First-principles data

Hf<sub>3</sub>AuCu<sub>2</sub>Zn<sub>3</sub> in P31m, neutral hafnium-on-copper antisite defect (Hf<sub>Cu</sub>), calculated in a cell of 27 atoms / DFT-PBEsol / density of states within about 0.4 eV of the Fermi energy 0.653 states/eV per atom